[rev-vdW-DF2] single Ni atom adsorbed on the bare Ta-terminated θ-TaN(0001) surface: distance to the nearest Ta atom (at the easiest hop's saddle) = 2.40 Å, height above the clean surface's outermost atom (at the easiest hop's saddle) = 1.85 Å, Bader charge (at the easiest hop's saddle) = -0.57 e, magnitude of its Hirshfeld spin moment (at the easiest hop's saddle) = 0.00 μB
[r²SCAN+rVV10] single Co atom adsorbed on Ta(110) at a biaxial strain of −1.5% (remark: functionals disagree on its spin): distance to the nearest Ta atom (at its lowest site) = 2.45 Å, height above the clean surface's outermost atom (at its lowest site) = 1.73 Å, Bader charge (at its lowest site) = -0.55 e, magnitude of its Hirshfeld spin moment (at its lowest site) = 1.70 μB